In3Al2P4N [R3m] by PET-MAD-S 1.6 (machine-learned potential) (remark: without LO-TO splitting) → highest optical phonon frequency at Γ 719 cm^-1
ScZr4Tl [Cmmm] by DFT-r2SCAN (remark: without LO-TO splitting) → highest optical phonon frequency at Γ 207 cm^-1
gamma-CsPbI3 [Pnma], uniaxial strain ε = -0.8% along [100] by DFT-HSE06 (remark: without LO-TO splitting) → highest optical phonon frequency at Γ 115 cm^-1
tetragonal Nb4CuSn [I422] by DFT-HSE06 (remark: without LO-TO splitting) → highest optical phonon frequency at Γ 298 cm^-1